Computed values

When the Ru-Rh-Pt compound RuRh$_4$Pt$_4$ in I4/mmm, no. 139 is calculated with rMS-RPBEl, the N(E) within ~0.2 eV of E$_F$ is 1.437 states/eV per atom. We ran HISS on SrAg$_2$SbAs in P4/nmm, no. 129 (remark: doubtful) and found that its N(E) within ~0.2 eV of E$_F$ is 0.350 states/eV per atom. We ran PBEsol on the (001) face of tantalum tungsten silicide Ta$_2$W$_3$Si$_{10}$ in C2/m, no. 12 (t$_{film}$ = 10.2 Å) and found that its N(E) within ~0.2 eV of E$_F$ is 0.409 states/eV per atom. When the Rh-Pd compound Rh$_2$Pd$_7$ in P$\bar{3}$1m, no. 162 is calculated with r²SCAN, the N(E) within ~0.2 eV of E$_F$ is 1.943 states/eV per atom. When the (010) face of hafnium oxide Hf$_4$O in Fdd2, no. 43 (t$_{film}$ = 13.9 Å) is calculated with r²SCAN, the N(E) within ~0.2 eV of E$_F$ is 0.758 states/eV per atom. We ran PBEsol on the (110) face of Fe-Pt-Pd compound FePt$_4$Pd$_4$ in I4/mmm, no. 139 (t$_{film}$ = 17.4 Å) and found that its N(E) within ~0.2 eV of E$_F$ is 1.095 states/eV per atom, its spin polarization ratio near the Fermi energy is -5.91 % and its maximum local spin moment is 3.288 μ_B. We ran PBEsol+SOC on a (100) film of Nb-Pt compound NbPt (thickness of about 9 Å, with substitution of the outermost Nb by Ta) and found that its N(E) within ~0.2 eV of E$_F$ is 0.994 states/eV per atom. We ran PBEsol on the (100) face of Sc$_5$GeSe$_5$ in C2/m, no. 12 (t$_{film}$ = 5.7 Å) and found that its N(E) within ~0.2 eV of E$_F$ is 0.432 states/eV per atom. When a sheet of Zr3TaSe8 in C2/m (1 layer) is calculated with TM, the N(E) within ~0.2 eV of E$_F$ is 0.321 states/eV per atom. We ran GAM on the (110) face of Cr-Ru-Al compound CrRu$_5$Al$_4$ in P4/mmm, no. 123 (t$_{film}$ = 8.4 Å) (remark: doubtful) and found that its N(E) within ~0.2 eV of E$_F$ is 0.987 states/eV per atom, its spin polarization ratio near the Fermi energy is 21.86 % and its maximum local spin moment is 2.852 μ_B. When the (001) face of Ti-Ta-Sn compound TiTaSn in I4/mmm, no. 139 (t$_{film}$ = 21.9 Å) is calculated with HSE06, the N(E) within ~0.2 eV of E$_F$ is 0.374 states/eV per atom. We ran PBEsol on the (101) face of manganese cobalt gallium carbide Mn$_2$Co$_4$Ga$_2$C in I4/mmm, no. 139 (t$_{film}$ = 8.4 Å) and found that its N(E) within ~0.2 eV of E$_F$ is 0.905 states/eV per atom and its maximum local spin moment is 2.756 μ_B. We ran HISS+SOC on the (100) face of Zr-Au compound ZrAu$_3$ in Pmmn, no. 59 (t$_{film}$ = 9.6 Å) and found that its N(E) within ~0.2 eV of E$_F$ is 0.491 states/eV per atom. When the (100) face of Nb-Pd compound Nb$_2$Pd in I4/mcm, no. 140 (t$_{film}$ = 6.3 Å) is calculated with PBEsol, the N(E) within ~0.2 eV of E$_F$ is 1.166 states/eV per atom. When the (100) face of strontium nickel germanide SrNiGe$_2$ in Cmmm, no. 65 (t$_{film}$ = 8.3 Å) is calculated with HSEsol, the N(E) within ~0.2 eV of E$_F$ is 0.431 states/eV per atom. We ran HSE06 on the (110) face of ordered RuGe$_{0.5}$Sn$_{0.5}$ in P4/mmm, no. 123 (t$_{film}$ = 4.4 Å) and found that its N(E) within ~0.2 eV of E$_F$ is 0.534 states/eV per atom.